PET-OMAD-S (machine-learned potential) run on Mg₃CdO₄ (Pm3̄m), under biaxial strain of +2% in the (001) plane finished: average volume per atom = 11 A^3/atom
GGA-PBE run on TaWS₄, ultrathin sheet, under an in-plane biaxial strain of +3.6% (remark: without LO-TO splitting) finished: highest Γ-point phonon frequency = 382 cm^-1
GGA-PBEsol run on SrSc2TiO6 (Imm2), on the lattice of BaSc2TiO6 (remark: without LO-TO splitting) finished: highest Γ-point phonon frequency = 710 cm^-1
GGA-PBEsol run on PtPdGeSi (P2₁/m) finished: average volume per atom = 15 A^3/atom